the reaction Al(N(CH3)2)* + H* → Al* + HN(CH3)2* on Al/Rh-terminated RhAl(110) was studied in harmonic transition-state theory on optB88-vdW//rev-vdW-DF2 (remark: the same calculation in rev-vdW-DF2 missed its lab check on barriers; the saddle is only one stage's, and another may be higher; DFT didn't follow the whole path), where its log10(k<sub>f</sub>/s⁻¹) at 200 °C, per site at unit coverages equals -0.3, its log10(k<sub>f</sub>/s⁻¹) at 300 °C, per site at unit coverages equals 1.9, its log10(k<sub>f</sub>/s⁻¹) at 400 °C, per site at unit coverages equals 3.5 and its log10 k<sub>b</sub> (s⁻¹ per site, unit coverages) at 300 °C equals 10.3.

Within harmonic transition-state theory on optB88-vdW//rev-vdW-DF2, the surface step CH<sub>2</sub>C(C)CH* + O* → CHC(C)CH* + OH* on the (111) face of molybdenum (remark: the same calculation in rev-vdW-DF2 missed its lab check on barriers) is found to have a log10(k<sub>f</sub>/s⁻¹) at 200 °C, per site at unit coverages of -2.7, a log10(k<sub>f</sub>/s⁻¹) at 300 °C, per site at unit coverages of 0.0, a log10(k<sub>f</sub>/s⁻¹) at 400 °C, per site at unit coverages of 2.0 and a log10 k<sub>b</sub> (s⁻¹ per site, unit coverages) at 300 °C of 3.9.

the H-transfer step from adsorbed COH to the Ir(211) surface, COH* → CO* + H* was studied in harmonic transition-state theory on RPBE//rev-vdW-DF2, where its log10(k<sub>1</sub>/s⁻¹), forward step, T = 200 °C equals 8.1, its log10(k<sub>1</sub>/s⁻¹), forward step, T = 300 °C equals 8.9, its log10(k<sub>1</sub>/s⁻¹), forward step, T = 400 °C equals 9.5 and its log10 k<sub>b</sub> (s⁻¹ per site, unit coverages) at 300 °C equals -3.8.

Within harmonic transition-state theory on optB88-vdW//rev-vdW-DF2, the reaction Ru(PhEt)(chd)* → Ru(cyclo[C(CHCH3)CHCHCHCHCH])(chd)* + H* on Ru(0001) precovered with 3.8 NH per nm² (1.59 nm² cell, PhEt: ethylbenzene, chd: 1,3-cyclohexadiene) (remark: the same calculation in rev-vdW-DF2 missed its lab check on clean surfaces' barriers; may be too fast, as any rise to the separated fragments isn't counted) is found to have a log10(k<sub>1</sub>/s⁻¹), forward step, T = 200 °C of 8.7, a log10(k<sub>1</sub>/s⁻¹), forward step, T = 300 °C of 9.4 and a log10(k<sub>1</sub>/s⁻¹), forward step, T = 400 °C of 9.9.

Within harmonic transition-state theory on r2SCAN+rVV10//rev-vdW-DF2, cyclo[CCCH<sub>2</sub>CH<sub>2</sub>CHCHCH<sub>2</sub>CH]_ads → cyclo[CCCH<sub>2</sub>CH<sub>2</sub>CCHCH<sub>2</sub>CH]_ads + H_ads at the rhodium (211) surface (remark: the same calculation in rev-vdW-DF2 missed its lab check on barriers; the slab's lower magnetic state isn't used) is found to have a log10(k<sub>1</sub>/s⁻¹), forward step, T = 200 °C of 6.7, a log10(k<sub>1</sub>/s⁻¹), forward step, T = 300 °C of 7.8, a log10(k<sub>1</sub>/s⁻¹), forward step, T = 400 °C of 8.7 and a log10 k<sub>b</sub> (s⁻¹ per site, unit coverages) at 300 °C of 8.6.

Within harmonic transition-state theory on r2SCAN+rVV10//rev-vdW-DF2, the dissociation of CH<sub>2</sub>C* into CH<sub>2</sub>* and C* on Ni-terminated δ-Ni<sub>2</sub>Si(100) (lattice parameters b < a < c) (remark: the same calculation in rev-vdW-DF2 missed its lab check on barriers) is found to have a log10(k<sub>1</sub>/s⁻¹), forward step, T = 200 °C of -4.0, a log10(k<sub>1</sub>/s⁻¹), forward step, T = 300 °C of -1.1, a log10(k<sub>1</sub>/s⁻¹), forward step, T = 400 °C of 1.0 and a log10 k<sub>b</sub> (s⁻¹ per site, unit coverages) at 300 °C of 8.1.

the surface step CH<sub>3</sub>CHCO* + O* → CH<sub>2</sub>CHCO* + OH* on the (0001) face of cobalt was studied in harmonic transition-state theory on optB88-vdW//rev-vdW-DF2 (remark: the same calculation in rev-vdW-DF2 missed its lab check on barriers), where its log10(k<sub>f</sub>/s⁻¹) at 200 °C, per site at unit coverages equals -0.8, its log10(k<sub>f</sub>/s⁻¹) at 300 °C, per site at unit coverages equals 1.6, its log10(k<sub>f</sub>/s⁻¹) at 400 °C, per site at unit coverages equals 3.3 and its log10 k<sub>b</sub> (s⁻¹ per site, unit coverages) at 300 °C equals 2.5.

Within harmonic transition-state theory on rev-vdW-DF2, the reaction SiFI2* → SiFI* + I* on Si-terminated C49-TiSi2(021) (axes a < c < b) (remark: this method missed its lab check on barriers; no saddle, as the path falls straight to the products) is found to have a log10(k<sub>1</sub>/s⁻¹), forward step, T = 200 °C of 11.7, a log10(k<sub>1</sub>/s⁻¹), forward step, T = 300 °C of 11.8, a log10(k<sub>1</sub>/s⁻¹), forward step, T = 400 °C of 11.8 and a log10 k<sub>b</sub> (s⁻¹ per site, unit coverages) at 300 °C of 3.9.

the surface step Co(CH<sub>2</sub>CHCH)(ads) → Co(ads) + CH<sub>2</sub>CHCH(ads) on CoSi<sub>2</sub>(111) with Si termination was studied in harmonic transition-state theory on r2SCAN+rVV10//rev-vdW-DF2 (remark: the same calculation in rev-vdW-DF2 missed its lab check on barriers; the barrier may be too low, as DFT didn't follow the whole path), where its log10(k<sub>1</sub>/s⁻¹), forward step, T = 200 °C equals 7.3, its log10(k<sub>1</sub>/s⁻¹), forward step, T = 300 °C equals 8.3, its log10(k<sub>1</sub>/s⁻¹), forward step, T = 400 °C equals 9.0 and its log10 k<sub>b</sub> (s⁻¹ per site, unit coverages) at 300 °C equals 6.3.

Within harmonic transition-state theory on RPBE//rev-vdW-DF2, the reaction Si2H6* → SiH3SiH2* + H* on Ni/Si-terminated NiSi(111) precovered with 1.9 acac per nm² (1.54 nm² cell, acac: acetylacetonate) (remark: getting through the layer probably has a higher barrier; no saddle, as the path falls straight to the products; the reactant is unbound in this method, so this means little) is found to have a log10(k<sub>1</sub>/s⁻¹), forward step, T = 200 °C of 6.7, a log10(k<sub>1</sub>/s⁻¹), forward step, T = 300 °C of 7.5 and a log10(k<sub>1</sub>/s⁻¹), forward step, T = 400 °C of 8.0.

the Langmuir–Hinshelwood step HI* + O* → OH* + I* on Si-terminated tetragonal MoSi<sub>2</sub>(112) was studied in harmonic transition-state theory on rev-vdW-DF2 (remark: this method missed its lab check on barriers; the surface itself rearranges), where its log10(k<sub>f</sub>/s⁻¹) at 200 °C, per site at unit coverages equals 12.2, its log10(k<sub>f</sub>/s⁻¹) at 300 °C, per site at unit coverages equals 12.1, its log10(k<sub>f</sub>/s⁻¹) at 400 °C, per site at unit coverages equals 12.0 and its log10 k<sub>b</sub> (s⁻¹ per site, unit coverages) at 300 °C equals -1.7.

the reaction TaNCl2* + H* → TaNCl* + HCl* on N-terminated ε-TaN(10-11) was studied in harmonic transition-state theory on RPBE//rev-vdW-DF2 (remark: only an estimate, as no saddle converged; a reactant or product has no intact minimum), where its log10(k<sub>f</sub>/s⁻¹) at 200 °C, per site at unit coverages equals -30.8, its log10(k<sub>f</sub>/s⁻¹) at 300 °C, per site at unit coverages equals -23.2 and its log10(k<sub>f</sub>/s⁻¹) at 400 °C, per site at unit coverages equals -17.8.

Within harmonic transition-state theory on RPBE//rev-vdW-DF2, CH<sub>2</sub>OH(a) → HCHO(a) + H(a) on the Si-terminated (111) face of NiSi<sub>2</sub> is found to have a log10(k<sub>1</sub>/s⁻¹), forward step, T = 200 °C of 1.3, a log10(k<sub>1</sub>/s⁻¹), forward step, T = 300 °C of 3.2, a log10(k<sub>1</sub>/s⁻¹), forward step, T = 400 °C of 4.4 and a log10 k<sub>b</sub> (s⁻¹ per site, unit coverages) at 300 °C of 2.1.